Simulation summary

melt-quenched amorphous As₄₄Se₅₆ / r2SCAN+rVV10 (remark: a learned potential made the glass) / harmonic specific heat at 500 K: 0.317 J/(g K) / harmonic specific heat at 600 K: 0.319 J/(g K)
melt-quenched amorphous 63Bi₂O₃–25Nb₂O₅–12Al₂O₃ (mol%) / r2SCAN+rVV10 (remark: a learned potential made the glass) / harmonic specific heat at 100 K: 0.147 J/(g K) / harmonic specific heat at 150 K: 0.201 J/(g K) / harmonic specific heat at 200 K: 0.241 J/(g K) / harmonic specific heat at 250 K: 0.270 J/(g K) / harmonic specific heat at 300 K: 0.292 J/(g K) / harmonic specific heat at 400 K: 0.319 J/(g K)
melt-quenched amorphous As₂₇S₇₃ / r2SCAN+rVV10 (remark: a learned potential made the glass) / harmonic specific heat at 500 K: 0.547 J/(g K) / harmonic specific heat at 600 K: 0.554 J/(g K)
melt-quenched amorphous Ge₂₅As₁₀Se₆₅ / r2SCAN+rVV10 (remark: a learned potential made the glass) / harmonic specific heat at 500 K: 0.317 J/(g K) / harmonic specific heat at 600 K: 0.319 J/(g K)
melt-quenched amorphous 30.4PbO–9.9Al₂O₃–7Bi₂O₃–52.6TeO₂ (mol%) / r2SCAN+rVV10 (remark: a learned potential made the glass) / harmonic specific heat at 100 K: 0.162 J/(g K) / harmonic specific heat at 150 K: 0.215 J/(g K) / harmonic specific heat at 200 K: 0.255 J/(g K) / harmonic specific heat at 250 K: 0.285 J/(g K) / harmonic specific heat at 300 K: 0.307 J/(g K) / harmonic specific heat at 400 K: 0.335 J/(g K)
a-Mg₇₀Zn₂₇Ag₃ / r²SCAN (remark: a learned potential made the glass) / harmonic specific heat at 500 K: 0.644 J/(g K) / harmonic specific heat at 600 K: 0.648 J/(g K)
amorphous Ge50Se27Te23 / r2SCAN+rVV10 (remark: a learned potential made the glass) / harmonic specific heat at 500 K: 0.283 J/(g K) / harmonic specific heat at 600 K: 0.284 J/(g K)
melt-quenched amorphous H₄₀Si₃₇B₁₈C₅ (1.777 g/cm3) / r2SCAN+rVV10 (remark: a learned potential made the glass; the alloy has partly unmixed) / harmonic specific heat at 100 K: 0.380 J/(g K) / harmonic specific heat at 150 K: 0.579 J/(g K) / harmonic specific heat at 200 K: 0.749 J/(g K) / harmonic specific heat at 250 K: 0.890 J/(g K) / harmonic specific heat at 300 K: 1.01 J/(g K) / harmonic specific heat at 400 K: 1.18 J/(g K)
amorphous Nb45Hf44Ta11 oxide / r2SCAN+rVV10 (remark: a learned potential made the glass) / harmonic specific heat at 500 K: 0.408 J/(g K) / harmonic specific heat at 600 K: 0.423 J/(g K)
melt-quenched amorphous C₆₀Si₄₀ (2.815 g/cm3) / r2SCAN+rVV10 (remark: a learned potential made the glass) / harmonic specific heat at 100 K: 0.151 J/(g K) / harmonic specific heat at 150 K: 0.322 J/(g K) / harmonic specific heat at 200 K: 0.489 J/(g K) / harmonic specific heat at 250 K: 0.636 J/(g K) / harmonic specific heat at 300 K: 0.759 J/(g K) / harmonic specific heat at 400 K: 0.938 J/(g K)
amorphous Fe50Co36B14 / r²SCAN (remark: a learned potential made the glass) / harmonic specific heat at 500 K: 0.468 J/(g K) / harmonic specific heat at 600 K: 0.475 J/(g K)
melt-quenched amorphous 41.5Ta₂O₅–46.2SiO₂–6.2Al₂O₃–6.2La₂O₃ (mol%) / r2SCAN+rVV10 (remark: a learned potential made the glass) / harmonic specific heat at 500 K: 0.439 J/(g K) / harmonic specific heat at 600 K: 0.460 J/(g K)
melt-quenched amorphous 46.5Al₂O₃–45ZrO₂–8.5Lu₂O₃ (mol%) / r2SCAN+rVV10 (remark: a learned potential made the glass) / harmonic specific heat at 500 K: 0.644 J/(g K) / harmonic specific heat at 600 K: 0.673 J/(g K)
melt-quenched amorphous Sb₄₅Ge₂₅Te₁₆Se₁₄ / r2SCAN+rVV10 (remark: a learned potential made the glass) / harmonic specific heat at 500 K: 0.236 J/(g K) / harmonic specific heat at 600 K: 0.237 J/(g K)
melt-quenched amorphous Ge₃₀As₂₁Se₄₉ / r2SCAN+rVV10 (remark: a learned potential made the glass) / harmonic specific heat at 500 K: 0.321 J/(g K) / harmonic specific heat at 600 K: 0.323 J/(g K)
amorphous Si56Al17Ge16Zr11 oxide / r2SCAN+rVV10 (remark: a learned potential made the glass) / harmonic specific heat at 500 K: 0.812 J/(g K) / harmonic specific heat at 600 K: 0.859 J/(g K)
amorphous Co81B19 / r²SCAN (remark: a learned potential made the glass) / harmonic specific heat at 100 K: 0.224 J/(g K) / harmonic specific heat at 150 K: 0.319 J/(g K) / harmonic specific heat at 200 K: 0.375 J/(g K) / harmonic specific heat at 250 K: 0.410 J/(g K) / harmonic specific heat at 300 K: 0.433 J/(g K) / harmonic specific heat at 400 K: 0.460 J/(g K)
melt-quenched amorphous As₂₁In₁₇Se₅₆S₆ / r2SCAN+rVV10 (remark: a learned potential made the glass) / harmonic specific heat at 500 K: 0.301 J/(g K) / harmonic specific heat at 600 K: 0.303 J/(g K)
a-Co₆₀Fe₂₁Nb₁₂Ta₇ / r²SCAN (remark: a learned potential made the glass) / harmonic specific heat at 100 K: 0.206 J/(g K) / harmonic specific heat at 150 K: 0.270 J/(g K) / harmonic specific heat at 200 K: 0.301 J/(g K) / harmonic specific heat at 250 K: 0.318 J/(g K) / harmonic specific heat at 300 K: 0.328 J/(g K) / harmonic specific heat at 400 K: 0.338 J/(g K)
amorphous Ge27Sb18Te55 / r2SCAN+rVV10 (remark: a learned potential made the glass) / harmonic specific heat at 100 K: 0.182 J/(g K) / harmonic specific heat at 150 K: 0.202 J/(g K) / harmonic specific heat at 200 K: 0.211 J/(g K) / harmonic specific heat at 250 K: 0.215 J/(g K) / harmonic specific heat at 300 K: 0.218 J/(g K) / harmonic specific heat at 400 K: 0.220 J/(g K)
melt-quenched amorphous C₅₃B₂₈Si₁₉ (2.455 g/cm3) / r2SCAN+rVV10 (remark: a learned potential made the glass) / harmonic specific heat at 500 K: 1.25 J/(g K) / harmonic specific heat at 600 K: 1.35 J/(g K)
melt-quenched amorphous Si₄₀Ge₂₁Te₃₉ / r2SCAN+rVV10 (remark: a learned potential made the glass) / harmonic specific heat at 500 K: 0.315 J/(g K) / harmonic specific heat at 600 K: 0.318 J/(g K)
amorphous La49Hf23Zr16Sc12 oxide / r2SCAN+rVV10 (remark: a learned potential made the glass) / harmonic specific heat at 500 K: 0.395 J/(g K) / harmonic specific heat at 600 K: 0.405 J/(g K)
melt-quenched amorphous 35.3La₂O₃–33.1SiO₂–23ZrO₂–8.6Sc₂O₃ (mol%) / r2SCAN+rVV10 (remark: a learned potential made the glass) / harmonic specific heat at 100 K: 0.189 J/(g K) / harmonic specific heat at 150 K: 0.275 J/(g K) / harmonic specific heat at 200 K: 0.339 J/(g K) / harmonic specific heat at 250 K: 0.385 J/(g K) / harmonic specific heat at 300 K: 0.419 J/(g K) / harmonic specific heat at 400 K: 0.464 J/(g K)